formula & symmetry & case & method & remark & result \\
\hline
tetragonal chromium iron zinc nitride (CrFe2ZnN) & P4/mmm, #123 & - & PBEsol+SOC & - & DOS within ~0.2 eV of EF 0.931 states/eV per atom; maximum atom-resolved spin moment 1.136 Bohr magnetons; largest magnitude of the atomic orbital moment μL 0.017 Bohr magnetons \\
rhombohedral Sc-Pt-Pd-Ni compound Sc4Pt2PdNi & R-3m, #166 & - & DFT (PBEsol) & - & DOS within ~0.2 eV of EF 0.669 states/eV per atom \\
tetragonal titanium platinum germanide (TiPtGe) & P4/nmm, #129 & +1.5% biaxial strain in the (001) plane & hybrid DFT (HSE06) & - & DOS within ~0.2 eV of EF 0.228 states/eV per atom \\
trigonal Sc2CuGeO5 & P3m1, #156 & - & revTPSS & - & DOS within ~0.2 eV of EF 0.361 states/eV per atom; near-EF spin polarization -17.58 %; maximum atom-resolved spin moment 0.371 Bohr magnetons \\
tetragonal manganese ruthenium selenide (MnRuSe2) & P-4m2, #115 & - & MS0 & doubtful & DOS within ~0.2 eV of EF 0.459 states/eV per atom; average Fermi velocity 4.367 10⁵ m/s; near-EF spin polarization 21.76 %; maximum atom-resolved spin moment 3.107 Bohr magnetons \\
trigonal rubidium lithium iridium chloride (RbLiIrCl6) & P312, #149 & - & DFT (PBEsol) & - & DOS within ~0.2 eV of EF 0.761 states/eV per atom; near-EF spin polarization -72.81 %; maximum atom-resolved spin moment 0.552 Bohr magnetons \\
trigonal Co-Pt-Cu compound CoPt2Cu2 & P-3m1, #164 & +1.2% uniaxial strain along [0001] & DFT (PBEsol) & - & DOS within ~0.2 eV of EF 0.799 states/eV per atom; near-EF spin polarization -54.30 %; maximum atom-resolved spin moment 1.844 Bohr magnetons; orbital magnetic moment of the most magnetic element 0.104 Bohr magnetons; E_strained − E_unstrained 1.568 meV per atom; σ (uniaxial, tension positive) 3.273 GPa \\
tetragonal Mg-Sc-Zn compound MgScZn & P4/nmm, #129 & - & TM & - & DOS within ~0.2 eV of EF 0.735 states/eV per atom \\
hexagonal Hf-Ni-Ga compound Hf6NiGa2 & P-62m, #189 & - & DFT (PBEsol) & - & DOS within ~0.2 eV of EF 1.026 states/eV per atom \\
hexagonal Mn3Sn & - & - & DFT (PBEsol) & - & DOS within ~0.2 eV of EF 1.051 states/eV per atom; near-EF spin polarization 25.17 %; GH 78.16 GPa; VRH Young's modulus 203.7 GPa; C11 277.5 GPa; C12 129.8 GPa \\
monoclinic Ni-Ag-Cu-Al compound Ni2Ag2Cu3Al3 & Cm, #8 & at 3 GPa & DFT (r2SCAN) & - & DOS within ~0.2 eV of EF 0.366 states/eV per atom \\
monoclinic HfSn2S2Te2Se2 & C2/m, #12 & on the lattice of TiSn2S2Te2Se2 & DFT (LDA) & - & DOS within ~0.2 eV of EF 0.329 states/eV per atom \\